DFT results

PET-OMAD-S (machine-learned potential) gives CSi3 (space group P3) a volume of 14.6 Å³/atom.